Computed values

| crystal | space group | case | method | remark | energy per atom referenced to the P-43m atomic arrangement [meV atom⁻¹] |
|---|---|---|---|---|---|
| orthorhombic ScB3N4 | Amm2 | Imm2 order | HSE06 | doubtful: a label or description may not fit the structure that was computed | -224.7 |
| orthorhombic HgZn3S4 | Amm2 | Imm2 order | r2SCAN | - | 8.749 |
| NaAg3HfS4 | P-42m | - | PBEsol | - | 157.0 |
| orthorhombic Hg3ZnS4 | Amm2 | Ima2 order | PBEsol | - | 11.20 |
| tetragonal MoCu3S4 | P-42m | - | SevenNet-0 (machine-learned potential) | - | 158.3 |